{"formula": "Ti₂Mo₂Ru", "sg": "I4/mmm, no. 139", "case": "-1.2% uniaxial strain along [100]", "xc": "MACE-MPA-0 (machine-learned potential)", "E(ε) − E(0) [meV per atom]": 2.480, "longitudinal stress in uniaxial tension (+) or compression (−) [GPa]": -4.273}
{"formula": "Co4CuSe8", "sg": "F-43m", "case": "-1% biaxial strain in the (111) plane", "xc": "PET-OMat-S (machine-learned potential)", "E(ε) − E(0) [meV per atom]": 0.805, "mean biaxial stress (tension positive) [GPa]": -0.710}
{"formula": "La2Pt3ZnSn4", "sg": "P-4m2", "case": "+3% biaxial strain in the (001) plane, other dimensions held", "xc": "SevenNet-l3i5 (machine-learned potential)", "E(ε) − E(0) [meV per atom]": 21.91, "mean biaxial stress (tension positive) [GPa]": 4.706}
{"formula": "C₃H₆N₈", "sg": "P1̄, no. 2", "case": "+1% biaxial strain in the (001) plane", "xc": "PET-OMat-S+D3(BJ) (machine-learned potential)", "E(ε) − E(0) [meV per atom]": 0.255, "mean biaxial stress (tension positive) [GPa]": 0.466}
{"formula": "MoFe4Au", "sg": "F-43m", "case": "+1% biaxial strain in the (001) plane", "xc": "MACE-MPA-0 (machine-learned potential)", "E(ε) − E(0) [meV per atom]": 2.323, "mean biaxial stress (tension positive) [GPa]": 2.849}
{"formula": "V5Al2C3", "sg": "R-3m", "case": "+1.5% shear strain between [1-100] and [11-20]", "xc": "SevenNet-l3i5 (machine-learned potential)", "E(ε) − E(0) [meV per atom]": 0.544, "tangential stress [GPa]": 1.011}
{"formula": "Ba₅Hf₄O₁₃", "sg": "I4/mmm, no. 139", "case": "-2% uniaxial strain along [001]", "xc": "CHGNet 0.3.0 (machine-learned potential)", "E(ε) − E(0) [meV per atom]": 3.641, "longitudinal stress in uniaxial tension (+) or compression (−) [GPa]": -3.926}
{"formula": "Pb3SnSe2Te2", "sg": "P4/mmm", "case": "-1.5% uniaxial strain along [110]", "xc": "r2SCAN", "E(ε) − E(0) [meV per atom]": 2.979, "longitudinal stress in uniaxial tension (+) or compression (−) [GPa]": -2.038}
{"formula": "GaAl4N5", "sg": "I-4", "case": "+2% uniaxial strain along [110]", "xc": "PET-OMat-S (machine-learned potential)", "E(ε) − E(0) [meV per atom]": 3.542, "longitudinal stress in uniaxial tension (+) or compression (−) [GPa]": 5.199}
{"formula": "Sn₇S₂Se₂Te₃", "sg": "R3̄m, no. 166", "case": "-2.4% biaxial strain in the (0001) plane", "xc": "PET-OMat-S (machine-learned potential)", "E(ε) − E(0) [meV per atom]": 4.923, "mean biaxial stress (tension positive) [GPa]": -1.174}
{"formula": "Si2H2Cl4", "sg": "P21/c", "case": "+1% uniaxial strain along [001]", "xc": "rVV10", "E(ε) − E(0) [meV per atom]": 0.051, "longitudinal stress in uniaxial tension (+) or compression (−) [GPa]": 0.072}
{"formula": "Ba₂In₅Al₃", "sg": "P4̄m2, no. 115", "case": "+1.5% biaxial strain in the (001) plane", "xc": "PBEsol", "E(ε) − E(0) [meV per atom]": 2.912, "mean biaxial stress (tension positive) [GPa]": 1.004}
{"formula": "YRu₃Si₂", "sg": "P6/mmm, no. 191", "case": "+2% biaxial strain in the (10-10) plane, other dimensions held", "xc": "PBEsol", "E(ε) − E(0) [meV per atom]": 17.34, "mean biaxial stress (tension positive) [GPa]": 8.498}
{"formula": "Cu₂ZnSnSe₂Te₂", "sg": "C2, no. 5", "case": "+1.5% uniaxial strain along [001]", "xc": "r2SCAN", "E(ε) − E(0) [meV per atom]": 0.762, "longitudinal stress in uniaxial tension (+) or compression (−) [GPa]": 0.668}
{"formula": "orthorhombic antiperovskite Sr₃SiO", "case": "+2.25% shear strain between [100] and [010]", "xc": "PBEsol", "E(ε) − E(0) [meV per atom]": 1.479, "tangential stress [GPa]": 0.839}
{"formula": "C₁₀H₈Br₂F₂Sb₂Pt", "sg": "P1̄, no. 2", "case": "+2% biaxial strain in the (100) plane, other dimensions held", "xc": "rVV10", "E(ε) − E(0) [meV per atom]": 1.462, "mean biaxial stress (tension positive) [GPa]": 0.746}